First-principles data

| crystal | space group | method | remark | heat of formation [eV atom⁻¹] | lab value |
|---|---|---|---|---|---|
| 51R-SiC | R3m | r²SCAN+D3(BJ) | - | -0.38 | SiC (phase not stated): formation enthalpy -65.3 kJ/mol (298 K, marked uncertain) |
| HfFe4Si2 | P42/mnm | PBE | - | -0.49 | - |
| Sc2Ga2AlN5 | R3m | PET-OMAD-S+D3(BJ) (machine-learned potential) | - | -1.27 | - |
| Ag5In4Sn | Cm | PET-OMat-S (machine-learned potential) | doubtful: it relaxed to a cell whose proportions differ from the given one's by over 8% | 0.00 | - |
| Ba4CrRe2O12 | R-3m | PBE+U | - | -2.74 | - |
| Mo5Cr2 | Fmmm | MACE-MPA-0 (machine-learned potential) | - | 0.07 | - |
| HfO2 | Pca21 | MACE-MPA-0 (machine-learned potential) | - | -3.71 | HfO2 (phase not stated): formation enthalpy -1113.5 kJ/mol, or -3.8469 eV/atom (298 K) |
| RhPt3O8 | P2/m | MACE-MPA-0 (machine-learned potential) | - | -0.70 | - |
| tantalum monophosphide | P-6m2 | r²SCAN | - | -1.02 | - |
| AgCrS2 | R-3m | PBEsol | - | -0.48 | - |
| AgCu7O4 | P2/m | PBE | doubtful: it includes the strain energy of another functional's geometry | -0.32 | - |
| Mn2ZnCuIn8 | P422 | PW91 | doubtful: it includes the strain energy of another functional's geometry | 0.07 | - |